First-principles data

According to r²SCAN+rVV10, amorphous C43Si39N18 at 2.708 g/cm³ (remark: a learned potential made the glass) has a Young's modulus of 249.718 GPa, a mean coordination of 3.560, a mean bond length of 1.800 Å, a formation energy of -0.008 eV/atom and a pressure of -3.768 GPa.

At the r²SCAN+rVV10 level, a-Si$_{34}$C$_{66}$ (2.555 g/cm3) (remark: a learned potential made the glass) shows a Young's modulus of 229.008 GPa, a mean coordination of 3.567, a mean bond length of 1.794 Å, a formation energy of 0.460 eV/atom and a pressure of -3.067 GPa.